Simulation summary

1. B2CTe, free-standing 2D crystal, bilayer, 180° twist, B on top of B: GGA-PBEsol (remark: doubtful) work function φ 2.87 eV
2. NbNI, free-standing 2D crystal, 2L, θ = 180°, I atop N: rev-vdW-DF2 work function φ 3.80 eV
3. tantalum disulfide, free-standing 2D crystal: r²SCAN work function φ 6.05 eV
4. TiSSe, free-standing 2D crystal, 2L, θ = 180°, S atop Se: rev-vdW-DF2 (remark: doubtful) work function φ 5.64 eV
5. NbSSe, free-standing 2D crystal, 2L, θ = 0°, Se-over-hollow registry: LDA (remark: doubtful) work function φ 6.08 eV
6. ScSbSe2Te, free-standing 2D crystal, parallel bilayer, Te-on-Sb stacking: LDA (remark: doubtful) work function φ 4.14 eV
7. carbon, free-standing 2D crystal, 2L, parallel orientation, C eclipsing C: revTPSS (remark: doubtful) work function φ 4.19 eV
8. SnSeTe, free-standing 2D crystal, parallel bilayer, Te-on-Se stacking: GGA-PBE (remark: doubtful) work function φ 5.51 eV
9. silicon ditelluride, free-standing 2D crystal, parallel bilayer, Te-on-Si stacking: LDA work function φ 4.96 eV
10. TiSe2, sheet, two layers, turned 180°, Se over a deeper Se: LDA (remark: doubtful) work function φ 5.59 eV
11. NbSeTe, free-standing 2D crystal, 2L, θ = 180°, Se-over-hollow registry: LDA (remark: doubtful) work function φ 5.25 eV
12. VSSe, free-standing 2D crystal, 2L, parallel orientation, Se eclipsing Se: PBE+D3(BJ) (remark: doubtful) work function φ 5.49 eV